First-principles data

We ran r²SCAN on As5B2Ga3 (R3m, #160) (remark: without LO-TO splitting) and found that its highest optical phonon frequency at Γ is 659 cm^-1.
When AuInS2 (Pmn21, #31) is calculated with PBEsol, the volume is 24.5 A^3/atom.
We ran PBEsol on As5BGa4 (R3m, #160) ([11-20] axis strained uniaxially by +1%) and found that its computed electronic band gap is 0.00 eV.
When MgNi3S4 (P-43m) is calculated with MACE-MPA-0 (machine-learned potential), the incompressibility is 40 GPa.
When Ti3Mo3IrAl (R3) is calculated with PET-MAD-S 1.6 (machine-learned potential), the lowest zone-centre optic mode frequency (negative when imaginary) is 125.0 cm^-1.
When AgCl5K4 (R-3m, #166) is calculated with PBEsol (remark: without LO-TO splitting), the highest optical phonon frequency at Γ is 209 cm^-1.
When AuZn3Zr4 (P4/mmm, #123) is calculated with AM05 (remark: doubtful: it includes the strain energy of another functional's geometry), the ΔEf is -0.33 eV per atom.
When Cd4S5Sn (Imm2, #44) is calculated with HSE06, the ΔEf is -0.63 eV per atom.
We ran r²SCAN on Rb2AuBr3Cl (Amm2) and found that its lowest zone-centre optic mode frequency (negative when imaginary) is 53.65 cm^-1.
When Ir4MgY (F-43m, #216) is calculated with LDA, the electronic density of states near the Fermi level (within about 0.2 eV) is 0.914 states/eV per atom.
We ran LDA on Ti2PtAu (Cmmm) (remark: doubtful: it includes the strain energy of another functional's geometry) and found that its ΔEf is -0.66 eV per atom.
We ran PBEsol on Cd3Cl2Te2 (I213, #199) and found that its hole effective mass mh* harmonically averaged over directions is 1.752 m₀, its G_VRH is 7.04 GPa, its Young's modulus E in the Hill approximation is 18.30 GPa, its C11 is 22.76 GPa and its C12 is 11.50 GPa.